Calculated properties

compound, space group, method, cell volume per atom [Å3/atom]
NaBeF₃ (sodium beryllium fluoride), "P2₁2₁2₁, #19", r²SCAN+rVV10, 11.3
Nd2SbTe3, Pccm, r²SCAN+rVV10, 30.1
Li₄(OH)₂Se, "C2/m, #12", r²SCAN+D4, 13.3
Pd-Au-Pb compound PdAuPb₂, "P3̄m1, #164", r2SCAN, 23.8